{"formula": "Si on Hf's site near the interface of monoclinic HfO2(001) on amorphous SiO2", "case": "in monoclinic HfO2, 5.8 Å from interface 1, at a 7-O coordinated site", "xc": "TASK", "remark": "one site in one model; includes a wider rearrangement of the stack; involves a charge at which the stack's own anions bond to each other; the same calculation in HSE06 missed its lab check", "transition level above valence band of monoclinic HfO2 (+2/0) [eV]": 0.45}